First-principles data

Cu migration along the Σ9 (221)[11̄0] symmetrical tilt grain boundary in fcc Au | PBEsol (remark: the same calculation in r2SCAN missed its lab check) | migration barrier of the pair of substitutional Cu and a vacancy on Au sites (along [1-10]): 0.33 eV | migration barrier of the pair of substitutional Cu and a vacancy on Au sites (along [11-4]): 0.59 eV | migration barrier of the Cu interstitial or interstitialcy (along [1-10]): 0.54 eV